cubic Ba1 In1 Pt4 in F-43m by r²SCAN → volume per atom 20 Å^3/atom